{"formula": "Pb-doped β-Ga2O3 (C2/m, 4.17% of Ga sites substituted, 1.6×10²¹ cm⁻³)", "case": "neutral dopants in a periodic cell, adjacent to 6 O, pure-host r2SCAN lattice, site on a mirror plane (m)", "xc": "r2SCAN meta-GGA", "remark": "not checked against measurements; another form is close in energy, and other methods may prefer it", "mean NN distance dNN of Pb [Å]": 2.257, "shortest nearest-neighbour bond length at the lead atom [Å]": 2.176, "longest bond length around Pb [Å]": 2.340, "Pb off-centering distance [Å]": 0.21, "magnetic moment per dopant atom [μ_B]": 0.93, "average nearest-neighbor distance of the replaced atom in the undoped crystal [Å]": 1.998}